Calculated properties

Calculations on Ag5Te2Cl (space group C2/m) with rSCAN (remark: doubtful: it includes the strain energy of another functional's geometry) yield a ΔHf of -0.17 eV/atom.
With r2SCAN meta-GGA, we obtain for Ru3PtPdNi7 (space group Pmmm) (remark: doubtful: it includes the strain energy of another functional's geometry) a ΔHf of 0.21 eV/atom.
With WC, we obtain for Cu4SrCS (space group P-6m2) a mean density of states in a window of roughly ±0.2 eV centred on EF of 0.255 states/eV per atom.
With PBEsol+SOC, we obtain for AuSbAs (space group P2_13) an atomic volume of 22.1 Å³/atom.
With SOGGA11, we obtain for SNF (space group P-42_1c) a computed bandgap energy of 3.67 eV.
Calculations on CsIBr6 (space group R-3) with PET-MAD-S 1.6 (machine-learned potential) (remark: without LO-TO splitting) yield a maximum zone-center phonon frequency (no LO-TO splitting) of 197 1/cm.
With MACE-MPA-0 (machine-learned potential), we obtain for Ta2Ti3C2N3 (space group P3m1) a single-crystal elastic constant C44 of 18.30 GPa and a Poisson's ratio (Voigt–Reuss–Hill average) of 0.371.
With DFT (PBEsol), we obtain for Ti2RhAl5 (space group C2/m) (remark: without LO-TO splitting) a maximum zone-center phonon frequency (no LO-TO splitting) of 397 1/cm.
Calculations on TiSn3SSe7 (space group Pm) (ε_biax = -0.8% in the (001) plane) with rev-vdW-DF2 yield a spectral reflectance at 589 nm of 36.99 %, an index of refraction n for 589 nm light of 3.434, an imaginary part of the refractive index at 589 nm of 1.463, an index of refraction n for 193 nm light of 1.137 and an imaginary part of the refractive index at 193 nm of 2.361.
With DFT (PBEsol), we obtain for ScV2O6 (space group C2/m) a largest atomic spin magnetic moment of 0.485 μB.
Calculations on ZrW3 (space group Immm) with DFT (PBEsol) yield a mean density of states in a window of roughly ±0.2 eV centred on EF of 0.643 states/eV per atom and an average band velocity magnitude at EF of 5.476 10⁵ m/s.
With r2SCAN meta-GGA, we obtain for La2RhPt3Ge4 (space group P-4m2) an atomic volume of 19.2 Å³/atom.
With r2SCAN meta-GGA, we obtain for SrCo2GeP (space group Cm) (remark: doubtful: it includes the strain energy of another functional's geometry) an energy relative to the I4mm ordering of -3.047 meV/atom.
Calculations on ordered In0.5Al0.5Se (space group R-3m) with SevenNet-0 (machine-learned potential) yield a Hill-averaged shear modulus GH of 17.69 GPa, a Young's modulus (Voigt–Reuss–Hill average) of 46.41 GPa, a single-crystal elastic constant C11 of 79.13 GPa, a single-crystal elastic constant C12 of 29.04 GPa, a single-crystal elastic constant C13 of 23.55 GPa and a single-crystal elastic constant C33 of 63.30 GPa.
With DFT-LDA, we obtain for GaAl3P3Sb (space group R3m) (remark: without LO-TO splitting) a maximum zone-center phonon frequency (no LO-TO splitting) of 419 1/cm.
Calculations on HfTa2S2Se4 (space group P3m1) with HSE06+D3(BJ) (remark: doubtful: it includes the strain energy of another functional's geometry) yield a ΔHf of -1.13 eV/atom.
With r2SCAN meta-GGA, we obtain for AgBiS (space group P1) an atomic volume of 26.5 Å³/atom.
Calculations on Pb2Te2Se (space group Cmcm) with SG4 yield a ΔHf of -0.23 eV/atom.
With BEEF-vdW, we obtain for Mo6NiGa (space group Pm-3) an atomic volume of 15.0 Å³/atom.
Calculations on Ti2VMoS8 (space group Pmm2) with rMS-RPBEl (remark: doubtful: it includes the strain energy of another functional's geometry) yield a ΔHf of -0.89 eV/atom.
With r2SCAN meta-GGA, we obtain for HgAsP (space group C2) (-3.6% uniaxial strain along [010]) a mean density of states in a window of roughly ±0.2 eV centred on EF of 0.192 states/eV per atom.
Calculations on elpasolite Cs2NaYBr6 (space group Fm-3m) (+1.6% biaxial strain in the (001) plane) with DFT-LDA yield a strain energy per atom of 2.550 meV/atom and an average in-plane stress (tensile positive) of 0.794 GPa.
Calculations on Ba4Zr3O10 (space group I4/mmm) (at 4 GPa) with DFT (PBEsol) (remark: doubtful) yield a harmonic mean of the directional hole effective masses of 1.543 mₑ.
Calculations on Hf4CdGaN2 (space group P-6m2) with r2SCAN meta-GGA yield a mean density of states in a window of roughly ±0.2 eV centred on EF of 0.329 states/eV per atom.
With GW (G0W0 from r2SCAN), we obtain for selenium (Se) (space group C222_1) a computed bandgap energy of 1.65 eV. In experiments on Se (grey (trigonal), P3121), the band gap is 1.8 eV.
Calculations on ordered Ta0.5Nb0.5W3 (space group P4/mmm) with PET-OMAD-S (machine-learned potential) yield an atomic volume of 16.1 Å³/atom.
With SevenNet-0 (machine-learned potential), we obtain for TaRhCoPt (space group Pmmm) a B0 of 253 GPa.
Calculations on Au2AlGaSSe3 (space group P1) with DFT-LDA yield an atomic volume of 21.8 Å³/atom.
Calculations on Pb2ScBiO6 (space group Fm-3m) (in the unit cell of Pb2ScNbO6) with TASK (remark: doubtful) yield a harmonic mean of the directional hole effective masses of 0.949 mₑ.
With PET-MAD-S 1.6 (machine-learned potential), we obtain for InGa3PSb3 (space group Amm2) (ε_biax = +1.5% in the (100) plane) an atomic volume of 28.6 Å³/atom.
With HSE06 hybrid DFT, we obtain for Zr3RuZn2 (space group I4/mmm) (I4/mmm order with 67% unlike pairs) a mean density of states in a window of roughly ±0.4 eV centred on EF of 0.387 states/eV per atom.
With PET-MAD-S 1.6 (machine-learned potential), we obtain for SrCaZnS3 (space group Cmcm) a min. optical phonon freq. at Γ (imag. as negative) of 57.01 1/cm.